Relaxed structures from a DFT study of a Ga vacancy near the interface of SiO2 on the polar faces of Al0.25Ga0.75N

They can include metastable forms and reference structures, such as a clean host or a free molecule. Learned potentials proposed many of the starting structures, and made any amorphous part.

A periodic cell (Al20Ga58H6N75O73Si33, charge +4, net moment 1 μB), relaxed in r2SCAN:
265
Lattice="11.4786 0 0 -0.4415 11.4701 0 0.8757 -0.6175 24.9292" pbc="T T T"
N 2.302 8.812 0.412
N 8.505 7.164 0.523
N 4.61 11.048 0.586
N 9.415 4.144 0.708
N 3.313 5.682 0.734
N 0.175 6.416 0.694
N 5.416 7.915 0.688
N 1.862 0.381 0.846
N 6.278 4.937 0.792
N 10.353 1.104 0.943
N 7.219 1.897 0.856
N 4.132 2.668 0.895
N 1.034 3.36 0.856
N 10.742 9.536 0.859
N 7.765 10.303 0.862
Ga 10.312 7.684 1.236
Ga 4.077 9.283 1.206
Ga 6.781 0.075 1.349
Ga 3.721 0.827 1.29
Ga 11.173 4.676 1.35
Ga 8.078 5.403 1.318
Ga 1.926 7.009 1.252
Ga 7.216 8.499 1.323
Al 1.046 10.031 1.265
Ga 9.01 2.375 1.414
Ga 5.902 3.168 1.449
Ga 2.785 3.934 1.426
Al 5.012 6.178 1.417
Al 9.472 10.828 1.446
Al 0.579 1.623 1.453
N 10.276 7.69 3.224
N 4.099 9.198 3.218
N 1.097 9.954 3.197
N 6.766 0.068 3.316
N 3.712 0.833 3.269
N 0.618 1.612 3.326
N 11.172 4.661 3.301
N 8.041 5.424 3.286
N 5.001 6.196 3.304
N 1.971 6.982 3.253
N 7.154 8.459 3.284
N 9.433 10.765 3.333
N 8.968 2.381 3.365
N 5.9 3.187 3.381
N 2.807 3.961 3.361
Ga 1.941 0.297 3.87
Ga 10.318 1.099 3.925
Ga 4.121 2.623 3.933
Ga 1.031 3.4 3.945
Ga 9.4 4.178 3.938
Al 6.313 4.945 3.922
Al 3.251 5.714 3.906
Ga 0.166 6.452 3.873
Ga 8.521 7.199 3.9
Al 5.412 7.965 3.867
Al 2.374 8.728 3.873
Ga 10.783 9.47 3.852
Ga 7.651 10.252 3.913
Ga 4.552 10.996 3.893
Ga 7.197 1.862 3.952
N 1.926 0.304 5.833
N 6.315 4.931 5.83
N 3.219 5.713 5.818
N 5.399 7.986 5.792
N 2.391 8.697 5.813
N 10.767 9.476 5.82
N 10.309 1.082 5.883
N 7.18 1.814 5.911
N 4.111 2.61 5.89
N 0.989 3.408 5.89
N 9.436 4.173 5.898
N 0.173 6.418 5.864
N 8.52 7.206 5.872
N 7.611 10.276 5.935
N 4.574 10.972 5.871
Al 6.715 0.071 6.431
Al 1.916 6.94 6.417
Ga 7.155 8.439 6.446
Al 4.12 9.223 6.439
Ga 1.051 9.99 6.446
Ga 9.453 10.752 6.416
Ga 3.687 0.803 6.478
Ga 0.612 1.591 6.469
Ga 8.971 2.362 6.456
Ga 5.88 3.152 6.485
Ga 2.776 3.914 6.452
Al 11.18 4.663 6.452
Ga 8.069 5.416 6.509
Ga 4.99 6.197 6.489
Ga 10.304 7.709 6.46
N 1.916 6.901 8.33
N 6.72 0.068 8.373
N 3.667 0.833 8.447
N 0.625 1.536 8.435
N 8.96 2.337 8.412
N 2.808 3.861 8.407
N 11.172 4.631 8.351
N 10.262 7.744 8.431
N 4.165 9.181 8.353
N 1.04 10.039 8.428
N 9.422 10.727 8.434
N 5.865 3.166 8.479
N 8.02 5.4 8.481
N 5.05 6.184 8.505
N 7.117 8.44 8.52
Ga 7.619 10.252 8.637
Ga 0.108 6.429 8.938
Ga 2.368 8.704 8.896
Al 1.942 0.313 9.02
Ga 10.297 1.062 8.987
Ga 7.189 1.842 8.962
Al 4.107 2.615 8.954
Ga 1.024 3.358 9.021
Ga 9.411 4.136 9.002
Ga 3.258 5.628 9.026
Al 6.309 4.897 9.136
Ga 8.521 7.18 9.082
Al 5.371 7.947 9.113
Ga 10.77 9.496 9.106
Ga 4.538 10.968 9.092
N 4.086 2.646 10.812
N 2.361 8.589 10.823
N 10.298 1.086 10.91
N 9.432 4.089 10.93
N 11.594 6.473 10.875
N 1.947 0.332 10.967
N 7.275 1.798 11.034
N 0.977 3.297 10.993
N 3.177 5.641 11.04
N 8.523 7.18 11.044
N 4.439 10.897 11.016
N 6.312 4.868 11.124
N 5.287 7.976 11.124
N 10.859 9.528 11.139
Al 1.852 6.886 11.187
Ga 3.792 0.87 11.392
N 7.294 0.589 11.492
Al 0.613 1.542 11.509
Al 9.186 2.413 11.616
Ga 11.205 4.679 11.55
Ga 7.071 8.183 11.649
Al 3.908 9.268 11.647
Ga 1.261 9.971 11.577
Ga 5.717 3.124 11.712
Ga 2.731 3.825 11.686
Ga 8.155 5.332 11.702
Ga 4.906 6.121 11.829
Ga 10.316 7.696 11.79
Ga 9.974 10.961 11.944
O 7.662 9.55 12.644
O 7.298 0.59 12.829
O 11.67 0.74 13.094
O 5.192 2.113 13.141
O 2.562 9.646 13.072
H 2.789 3.687 13.201
O 9.498 2.271 13.3
O 11.41 5.181 13.274
H 10.386 7.859 13.308
O 8.735 5.333 13.397
O 5.111 6.168 13.642
Si 7.499 10.731 13.699
O 9.541 -0.272 13.828
Si 10.408 1.202 14.065
Si 10.121 5.307 14.234
Si 5.279 2.478 14.728
O 3.595 7.941 14.714
Si 2.926 9.395 14.69
O 6.451 3.605 14.832
O 4.064 10.529 14.843
Si 4.275 6.491 15.008
O 6.663 10.562 15.025
O 3.794 2.893 15.178
O 3.051 5.421 15.153
O 10.143 6.618 15.213
O 10.194 4.063 15.255
O 10.866 1.571 15.529
O 5.754 1.22 15.624
O 1.228 3.449 15.69
Si 5.7 -0.373 15.76
Si 2.76 3.964 15.815
O 1.743 9.498 15.764
O 7.825 5.653 15.946
Si 11.177 3.112 16.081
Si 7.2 4.157 16.168
Si 8.997 6.733 16.346
O 5.141 6.598 16.395
O 8.577 8.312 16.481
O 10.816 9.726 16.637
O 8.225 3.054 16.754
Si 0.856 9.394 17.144
O 6.023 4.317 17.273
Si 9.367 9.455 17.342
O 5.022 10.586 17.253
O 3.077 4.032 17.361
O 10.707 3.162 17.625
O 8.436 10.778 17.564
Si 5.652 5.818 17.769
O 9.525 6.285 17.807
O 0.966 7.935 17.876
Si 9.141 3.024 18.11
O 1.378 10.52 18.198
O 6.983 6.361 18.558
Si 5.351 -0.362 18.807
Si 3.163 4.734 18.79
O 4.445 5.732 18.832
O 9.763 8.964 18.834
Si 8.413 0.117 18.936
O 4.377 0.941 18.897
O 8.972 1.62 18.859
O 1.841 5.625 19.022
Si 8.486 5.841 18.98
O 6.83 0.148 19.143
O 8.633 4.224 19.079
Si 1.354 7.146 19.267
Si 1.609 -0.338 19.701
O 4.433 9.855 19.737
O 1.975 1.235 19.774
O 3.367 3.467 19.761
Si 3.467 1.867 19.898
O 2.584 7.952 19.932
Si 9.867 9.88 20.178
O 8.568 10.822 20.234
O 11.128 10.879 20.155
O 11.586 6.999 20.303
O 8.938 6.5 20.375
Si 3.248 9.22 20.667
O 2.134 10.396 20.78
Si 10.207 7.191 21.104
O 9.964 8.776 21.337
O 4.154 1.732 21.356
O 5.871 -0.265 22.052
O 3.617 8.742 22.199
Si 5.062 1.05 22.444
O 10.193 6.528 22.623
O 6.276 1.934 23.134
O 1.633 7.221 23.175
O 6.086 8.606 23.15
O 5.417 3.998 23.337
O 11.559 4.197 23.291
O 10.132 1.899 23.432
O 8.904 4.213 23.367
O 2.805 4.58 23.358
O 7.416 6.193 23.422
O 1.491 0.854 23.501
O 4.765 6.46 23.474
Si 2.68 8.372 23.497
Ga 5.995 10.344 23.546
O 4.066 0.526 23.644
O 8.644 8.285 23.604
O 10.31 10.305 23.64
O 7.735 10.882 23.587
Ga 1.251 5.508 23.662
Si 9.015 6.723 23.712
O 1.893 9.801 23.67
Si 10.263 3.445 23.82
Ga 7.157 4.192 23.776
Si 6.147 7.22 23.847
Ga 11.227 0.561 23.881
Si 4.239 4.97 23.874
Si 2.635 -0.117 24.014
Si 8.836 9.822 24.014
H 8.113 1.245 24.76
H 5.075 2.103 24.809
H 1.931 2.735 24.759
H 11.554 9.019 24.767

A periodic cell (Al20Ga58H6N75O73Si33, charge +1), relaxed in r2SCAN:
265
Lattice="11.4786 0 0 -0.4415 11.4701 0 0.8757 -0.6175 24.9292" pbc="T T T"
N 2.283 8.826 0.436
N 8.471 7.163 0.501
N 4.6 11.047 0.588
N 9.382 4.144 0.688
N 6.221 4.877 0.745
N 3.275 5.703 0.721
N 0.138 6.438 0.701
N 5.401 7.913 0.689
N 1.862 0.403 0.849
N 1.013 3.38 0.846
N 10.734 9.548 0.843
N 10.352 1.118 0.934
N 7.205 1.887 0.87
N 4.113 2.678 0.942
N 7.76 10.307 0.85
Ga 10.27 7.699 1.234
Ga 4.071 9.28 1.209
Ga 6.769 0.068 1.349
Ga 3.721 0.832 1.302
Ga 11.136 4.688 1.331
Ga 8.008 5.391 1.254
Ga 1.901 7.02 1.258
Ga 7.195 8.498 1.31
Al 1.034 10.051 1.265
Ga 8.994 2.378 1.404
Ga 2.768 3.958 1.419
Al 4.999 6.155 1.376
Al 9.464 10.839 1.433
Al 0.575 1.64 1.451
Ga 5.888 3.153 1.491
N 10.249 7.707 3.223
N 4.082 9.201 3.222
N 1.075 9.964 3.194
N 6.751 0.067 3.307
N 3.703 0.835 3.279
N 0.606 1.626 3.32
N 11.151 4.675 3.283
N 8.012 5.433 3.252
N 4.987 6.198 3.284
N 1.95 6.992 3.256
N 7.136 8.467 3.268
N 9.42 10.777 3.313
N 8.955 2.389 3.353
N 5.888 3.186 3.407
N 2.792 3.977 3.357
Ga 1.929 0.305 3.867
Ga 10.304 1.105 3.923
Ga 4.103 2.631 3.94
Ga 1.015 3.421 3.935
Ga 9.374 4.196 3.917
Al 6.297 4.952 3.921
Al 3.241 5.727 3.905
Ga 0.142 6.466 3.869
Ga 8.489 7.205 3.897
Al 5.4 7.966 3.866
Al 2.355 8.739 3.875
Ga 10.757 9.487 3.864
Ga 7.639 10.255 3.91
Ga 4.543 10.995 3.903
Ga 7.188 1.857 3.955
N 1.915 0.308 5.815
N 6.303 4.937 5.827
N 3.213 5.729 5.817
N 5.394 7.995 5.795
N 2.369 8.71 5.808
N 10.732 9.5 5.83
N 10.298 1.088 5.871
N 7.173 1.813 5.896
N 4.102 2.617 5.887
N 0.984 3.43 5.871
N 9.424 4.199 5.871
N 0.157 6.437 5.854
N 8.489 7.229 5.87
N 7.593 10.288 5.89
N 4.563 10.97 5.871
Al 6.714 0.068 6.443
Ga 0.608 1.607 6.443
Ga 8.961 2.383 6.437
Al 11.169 4.678 6.444
Al 1.903 6.954 6.42
Al 4.104 9.22 6.449
Ga 3.675 0.807 6.476
Ga 5.882 3.147 6.495
Ga 2.774 3.926 6.457
Ga 8.055 5.435 6.512
Ga 4.99 6.208 6.506
Ga 10.276 7.724 6.462
Ga 7.143 8.49 6.495
Ga 1.025 10.003 6.451
Ga 9.395 10.77 6.455
N 6.683 0.085 8.341
N 11.177 4.645 8.334
N 1.903 6.914 8.326
N 3.644 0.839 8.425
N 0.651 1.567 8.38
N 8.964 2.374 8.36
N 2.828 3.871 8.404
N 10.234 7.758 8.422
N 4.134 9.16 8.355
N 1.007 10.053 8.425
N 5.879 3.153 8.473
N 8.012 5.42 8.476
N 5.058 6.186 8.519
N 7.098 8.494 8.545
N 9.358 10.777 8.459
Ga 10.328 1.135 8.946
Ga 0.089 6.445 8.938
Ga 2.332 8.719 8.927
Ga 7.546 10.331 8.912
Al 1.923 0.328 9.018
Ga 7.223 1.818 9.013
Al 4.122 2.604 8.958
Ga 1.039 3.373 9.025
Ga 9.412 4.153 8.998
Ga 3.256 5.643 9.03
Ga 8.485 7.208 9.099
Al 5.364 7.955 9.149
Ga 10.714 9.527 9.095
Ga 4.514 10.967 9.078
Al 6.315 4.874 9.151
N 10.441 1.232 10.831
N 4.14 2.591 10.814
N 9.46 4.114 10.916
N 11.563 6.489 10.863
N 2.245 8.604 10.86
N 4.346 10.831 10.95
N 1.92 0.342 10.954
N 7.53 1.629 10.965
N 1.04 3.331 10.979
N 3.177 5.655 11.032
N 8.477 7.191 11.048
N 6.34 4.754 11.124
N 10.669 9.624 11.096
Al 1.818 6.875 11.206
N 5.261 7.949 11.158
N 7.829 0.178 11.337
Ga 3.772 0.818 11.365
Al 9.166 2.397 11.546
Ga 11.223 4.678 11.531
Al 0.636 1.575 11.552
Ga 5.907 2.825 11.626
Ga 1.107 10.02 11.569
Ga 9.465 11.074 11.6
Ga 2.803 3.806 11.665
Ga 8.163 5.315 11.685
Al 3.827 9.263 11.652
Ga 4.931 6.035 11.82
Ga 10.262 7.755 11.762
Ga 7.033 8.167 11.773
O 7.141 -0.031 12.579
O 7.728 9.121 13.11
O 2.545 9.682 13.099
O 11.771 1.004 13.177
O 5.275 2.03 13.153
H 2.864 3.729 13.183
O 9.412 2.254 13.253
O 11.442 5.174 13.266
H 10.513 7.86 13.265
O 8.757 5.366 13.384
O 5.077 6.109 13.646
O 9.555 -0.278 13.709
Si 7.535 10.595 13.727
Si 10.388 1.213 13.986
Si 10.145 5.315 14.207
Si 5.297 2.46 14.706
O 3.547 7.902 14.688
Si 2.961 9.397 14.687
O 6.462 3.6 14.826
O 4.163 10.457 14.861
Si 4.241 6.463 14.993
O 3.804 2.901 15.138
O 6.758 10.661 15.118
O 10.202 4.083 15.246
O 3.013 5.405 15.197
O 10.166 6.625 15.199
O 10.721 1.558 15.516
O 5.705 1.238 15.685
O 1.216 3.373 15.685
Si 5.757 -0.359 15.782
Si 2.741 3.918 15.805
O 1.825 9.526 15.82
O 7.832 5.671 15.938
Si 11.142 3.064 16.043
Si 7.207 4.167 16.145
Si 9.02 6.743 16.324
O 5.129 6.601 16.372
O 8.636 8.331 16.5
O 10.887 9.749 16.666
O 8.226 3.072 16.756
Si 0.926 9.425 17.181
O 6.031 4.325 17.254
O 5.057 10.604 17.283
O 3.058 3.965 17.361
Si 9.435 9.468 17.356
O 10.705 3.149 17.607
O 8.506 10.787 17.597
Si 5.651 5.824 17.737
O 9.535 6.283 17.788
O 1.01 7.962 17.917
Si 9.146 3.033 18.102
O 1.441 10.558 18.24
O 6.98 6.369 18.535
Si 5.402 -0.397 18.849
Si 3.174 4.7 18.771
O 4.439 5.723 18.792
O 8.959 1.639 18.873
O 9.838 8.982 18.85
Si 8.466 0.113 18.964
O 4.454 0.919 18.995
O 1.854 5.603 19.005
Si 8.487 5.854 18.957
O 8.646 4.238 19.076
O 6.891 0.073 19.201
Si 1.379 7.124 19.286
O 4.469 9.786 19.726
Si 1.698 -0.326 19.76
O 3.42 3.467 19.772
O 2.1 1.231 19.925
Si 3.598 1.881 20.014
O 2.611 7.906 19.968
Si 9.951 9.893 20.198
O 11.206 10.9 20.191
O 8.934 6.547 20.335
O 11.598 6.947 20.308
O 8.66 10.845 20.261
Si 3.3 9.175 20.692
O 2.193 10.351 20.812
Si 10.213 7.178 21.102
O 10.047 8.772 21.339
O 4.384 1.874 21.421
O 5.77 -0.283 22.081
O 3.653 8.679 22.209
Si 5.243 1.149 22.561
O 10.133 6.49 22.6
O 5.333 4.167 23.235
O 1.57 7.3 23.212
O 6.135 8.625 23.167
O 6.442 1.922 23.345
O 11.47 4.263 23.287
O 2.736 4.686 23.345
O 10.172 1.904 23.388
O 8.771 4.108 23.381
O 7.39 6.241 23.395
O 1.522 0.867 23.488
O 4.665 6.596 23.533
Si 2.708 8.376 23.518
Ga 6.001 10.364 23.526
O 8.188 -0.571 23.573
O 8.711 8.318 23.574
O 10.322 10.335 23.634
O 4.101 0.676 23.695
Ga 7.008 3.702 23.715
Ga 1.176 5.569 23.669
Si 8.946 6.733 23.687
O 2.005 9.855 23.654
Si 10.194 3.451 23.796
Si 4.188 5.061 23.845
Si 6.137 7.22 23.836
Ga 11.26 0.582 23.879
Si 2.704 -0.058 24.012
Si 8.846 9.844 24.005
H 1.919 2.752 24.749
H 8.047 1.238 24.772
H 11.55 9.022 24.75
H 5.075 2.101 24.857

A periodic cell (Al20Ga58H6N75O73Si33, net moment 1 μB), relaxed in r2SCAN:
265
Lattice="11.4786 0 0 -0.4415 11.4701 0 0.8757 -0.6175 24.9292" pbc="T T T"
N 2.233 8.813 0.437
N 8.427 7.15 0.485
N 4.543 11.02 0.598
N 9.317 4.122 0.689
N 3.217 5.682 0.713
N 0.081 6.42 0.692
N 5.354 7.881 0.686
N 0.944 3.355 0.849
N 6.163 4.855 0.75
N 10.676 9.528 0.841
N 7.7 10.277 0.833
N 1.793 0.375 0.859
N 10.286 1.099 0.941
N 7.138 1.861 0.881
N 4.043 2.657 0.964
Ga 10.211 7.679 1.24
Ga 4.018 9.25 1.222
Ga 3.655 0.805 1.32
Ga 11.07 4.668 1.332
Ga 7.948 5.378 1.256
Ga 1.841 7 1.258
Ga 7.14 8.47 1.312
Al 0.971 10.025 1.281
Ga 6.711 0.039 1.363
Ga 8.923 2.357 1.416
Ga 2.694 3.94 1.425
Al 4.936 6.132 1.383
Al 9.399 10.813 1.436
Al 0.508 1.616 1.466
Ga 5.82 3.129 1.506
N 7.923 5.408 3.25
N 1.866 6.965 3.248
N 10.165 7.678 3.22
N 4.002 9.174 3.225
N 0.993 9.937 3.203
N 6.665 0.037 3.31
N 3.617 0.804 3.294
N 0.522 1.598 3.332
N 11.061 4.646 3.281
N 4.898 6.172 3.285
N 7.051 8.44 3.262
N 9.334 10.746 3.31
N 8.862 2.359 3.362
N 5.797 3.16 3.42
N 2.697 3.953 3.358
Ga 1.84 0.277 3.892
Ga 10.214 1.072 3.931
Ga 9.281 4.169 3.924
Al 6.203 4.929 3.932
Al 3.15 5.699 3.914
Ga 0.056 6.436 3.873
Ga 8.4 7.18 3.904
Al 5.316 7.939 3.884
Al 2.272 8.708 3.881
Ga 10.671 9.458 3.876
Ga 7.55 10.225 3.926
Ga 4.46 10.966 3.93
Ga 7.09 1.823 3.975
Ga 4.003 2.609 3.951
Ga 0.923 3.395 3.954
N 1.803 0.277 5.841
N 6.18 4.917 5.832
N 3.097 5.694 5.816
N 0.052 6.394 5.844
N 5.288 7.969 5.803
N 2.271 8.671 5.8
N 10.633 9.46 5.832
N 10.183 1.048 5.867
N 7.043 1.777 5.914
N 3.968 2.598 5.89
N 0.864 3.397 5.887
N 9.303 4.166 5.876
N 8.377 7.199 5.864
N 7.482 10.256 5.883
N 4.46 10.941 5.898
Ga 8.841 2.338 6.433
Al 1.793 6.92 6.429
Al 6.619 0.021 6.499
Ga 3.57 0.786 6.492
Ga 0.478 1.574 6.466
Ga 5.743 3.129 6.496
Ga 2.648 3.908 6.498
Al 11.047 4.646 6.46
Ga 7.931 5.411 6.515
Ga 4.857 6.19 6.53
Ga 10.169 7.675 6.454
Ga 7.037 8.469 6.536
Al 3.992 9.183 6.476
Ga 0.934 9.951 6.462
Ga 9.276 10.723 6.472
N 8.816 2.311 8.346
N 11.015 4.608 8.346
N 1.772 6.871 8.313
N 6.585 0.037 8.403
N 3.517 0.827 8.438
N 0.483 1.529 8.41
N 2.657 3.859 8.448
N 10.116 7.683 8.396
N 4.005 9.121 8.377
N 0.922 9.986 8.428
N 9.234 10.707 8.427
N 5.686 3.155 8.456
N 7.855 5.384 8.482
N 4.879 6.174 8.525
N 6.987 8.462 8.534
Al 1.787 0.289 8.972
Ga 10.148 1.046 8.963
Ga 7.038 1.826 8.986
Al 3.948 2.6 8.999
Ga 9.242 4.084 8.966
Ga 11.473 6.409 8.98
Ga 2.228 8.61 9.019
Ga 10.597 9.453 9.014
Ga 0.866 3.35 9.054
Al 6.122 4.879 9.124
Ga 3.072 5.643 9.146
Ga 8.361 7.187 9.09
Ga 7.442 10.286 9.131
Ga 4.389 10.926 9.089
Al 5.261 7.931 9.175
N 1.744 0.296 10.89
N 10.156 1.064 10.873
N 7.188 2.071 10.877
N 3.915 2.581 10.88
N 9.192 3.99 10.896
N 11.435 6.397 10.863
N 0.783 3.296 11.024
N 2.14 8.47 10.972
N 10.655 9.452 10.976
N 4.182 10.791 10.954
N 6.117 4.852 11.109
N 3.007 5.626 11.118
N 8.356 7.135 11.069
N 5.204 7.955 11.136
N 7.647 10.184 11.146
Ga 3.589 0.768 11.309
Ga 0.982 9.924 11.301
Ga 7.96 5.314 11.439
Al 0.416 1.5 11.489
Ga 10.916 4.642 11.493
Ga 9.449 10.777 11.546
Al 8.898 2.26 11.599
Ga 5.668 2.975 11.612
Ga 2.575 3.802 11.739
Al 1.588 6.753 11.726
Ga 7.017 8.384 11.74
Al 3.78 9.174 11.694
Ga 4.769 6.145 11.838
Ga 10.161 7.62 11.754
O 6.968 11.066 12.182
O 10.107 5.339 13.027
O 11.694 0.936 13.113
O 5.508 2.033 13.168
H 10.237 8.049 13.222
O 9.268 2.154 13.294
H 2.555 3.578 13.253
O 2.953 9.339 13.258
O 1.066 6.258 13.365
O 7.414 8.857 13.483
O 4.914 6.174 13.67
Si 7.516 10.44 13.684
O 9.11 11.061 13.671
Si 10.334 1.145 13.946
Si 11.225 5.719 14.155
Si 5.619 2.595 14.659
O 6.873 3.652 14.667
Si 3.211 9.388 14.847
O 4.242 3.317 15.013
O 11.309 4.339 15.01
O 4.14 10.704 15.031
O 6.767 10.935 15.001
Si 4.354 6.491 15.152
O 10.652 6.813 15.214
O 3.947 8.041 15.294
O 10.851 1.672 15.387
O 3.053 5.526 15.482
O 8.27 5.687 15.673
Si 5.837 -0.156 15.82
O 5.834 1.452 15.785
O 1.755 2.984 15.775
O 1.905 9.511 15.8
Si 11.619 3.038 15.905
Si 3.063 3.943 15.884
Si 7.636 4.204 15.976
Si 9.384 6.767 16.203
O 5.454 6.367 16.368
O 8.867 8.307 16.418
O 8.749 3.159 16.495
O 11.033 9.822 16.738
O 6.546 4.233 17.186
Si 1.082 9.451 17.185
Si 9.568 9.453 17.334
O 5.28 10.764 17.331
O 3.441 3.878 17.433
O 11.107 3.183 17.452
O 8.577 10.727 17.557
Si 6.009 5.668 17.723
O 9.852 6.264 17.673
Si 9.546 3.024 17.913
O 1.144 8.007 17.972
O 1.662 10.586 18.213
O 7.326 6.3 18.464
O 9.268 1.616 18.643
Si 3.464 4.702 18.802
O 4.843 5.566 18.835
O 9.907 8.933 18.835
Si 5.601 -0.287 18.904
Si 8.654 0.146 18.899
O 9.03 4.185 18.931
O 2.189 5.691 18.942
Si 8.837 5.798 18.852
O 4.623 1.003 19.082
O 7.093 0.219 19.248
Si 1.609 7.163 19.3
Si 1.858 -0.306 19.718
O 4.67 9.875 19.771
O 2.193 1.268 19.873
O 3.519 3.517 19.881
O 2.83 7.985 19.959
Si 3.68 1.922 20.058
O 11.377 10.832 20.118
Si 10.095 9.862 20.157
O 8.855 10.888 20.206
O 9.241 6.454 20.258
O 11.857 6.924 20.366
Si 3.476 9.26 20.718
O 2.366 10.434 20.805
Si 10.425 7.15 21.105
O 10.21 8.746 21.306
O 4.36 1.879 21.514
O 5.747 -0.294 22.116
O 3.694 8.729 22.259
Si 5.216 1.125 22.624
O 10.197 6.494 22.616
O 5.302 4.149 23.235
O 1.586 7.276 23.184
O 6.152 8.602 23.177
O 11.439 4.231 23.302
O 2.701 4.672 23.331
O 6.409 1.897 23.413
O 10.127 1.888 23.381
O 8.731 4.09 23.368
O 7.391 6.239 23.379
O 1.481 0.857 23.497
O 4.648 6.574 23.52
O 8.73 8.315 23.514
Si 2.69 8.378 23.516
O 8.146 -0.584 23.567
O 1.943 9.838 23.638
Ga 5.963 10.331 23.558
O 10.282 10.334 23.629
O 4.065 0.629 23.736
Ga 6.972 3.686 23.735
Ga 1.141 5.555 23.666
Si 8.953 6.734 23.659
Si 10.149 3.432 23.799
Si 4.151 5.044 23.838
Si 6.122 7.192 23.835
Ga 11.216 0.575 23.892
Si 2.65 -0.084 24.025
Si 8.807 9.832 23.991
H 11.496 9.003 24.749
H 7.971 1.214 24.785
H 1.847 2.72 24.753
H 5.01 2.083 24.88
